Task: estimate the HSE06+BSE result for scheelite-type barium tungstate (sheared by +4.5% between the [001] and [110] axes).
Answer: binding energy of the lowest direct exciton 2.067 eV, energy of the lowest bright exciton 4.645 eV and refractive index at 589 nm with excitons 1.920
Experimentally, unstrained BaWO4 (tetragonal, I41/a) has a refractive index of 1.84 (at 1064 nm).

Q: What does HSE06+BSE give for YMg2AsO6 (R3)?
A: The binding energy of the lowest direct exciton is 1.560 eV, the energy of the lowest bright exciton is 5.095 eV and the refractive index at 589 nm with excitons is 1.916.